Computed values

With hybrid DFT (HSE06), we obtain for oxygen interstitial near the interface between orthorhombic HfO$_2$(100) and amorphous SiO$_2$ (0.5 Å into the amorphous SiO2 from interface 1, bonded to 1 Hf + 1 O at charge +1, bonded to 1 Hf + 1 Si at charge -2) (remark: one site in one model; a metastable level; this method missed its lab check) a frozen-geometry +1 → 0 transition level above the valence-band top of orthorhombic HfO$_2$ of 3.78 eV, an E$_{relax}$ after vertical transition (+1 → 0) of 1.69 eV, a frozen-geometry 0 → +1 transition level above the valence-band top of orthorhombic HfO$_2$ of 0.52 eV, an E$_{relax}$ after vertical transition (0 → +1) of 1.56 eV and a mass-weighted atomic displacement on charge capture or emission, ΔQ (+1/0) of 3.0 amu^½ Å.